formula & space group & case & method & result \\
\hline
trimolybdenum silicide (Mo3Si) & #223 & V_Mo–C complex, C with 1 Si and 5 Mo neighbors & r2SCAN meta-GGA & vibrational energy ħω of C in the fixed host (lowest of three modes) 24 meV; vibrational energy ħω of C in the fixed host (middle of three modes) 52 meV; vibrational energy ħω of C in the fixed host (highest of three modes) 58 meV \\
TaN & P-62m & C migration by the interstitial mechanism, at rest C takes a site of N and pushes that atom out, at the highest saddle for diffusion along [001], C next to 1 N, host N displaced off the lattice sites & r2SCAN meta-GGA & vibrational energy ħω of C in the fixed host (lowest of three modes) 76 meV; vibrational energy ħω of C in the fixed host (middle of three modes) 84 meV; vibrational energy ħω of C in the fixed host (highest of three modes) 129 meV \\
titanium disilicide (TiSi2) & #63 & carbon diffusing interstitially, at the energy maximum along the (010) in-plane migration path, 3 Si and 1 Ti around C & r2SCAN meta-GGA & vibrational energy ħω of C in the fixed host (lower of two modes across the path) 74 meV; vibrational energy ħω of C in the fixed host (higher of two modes across the path) 96 meV \\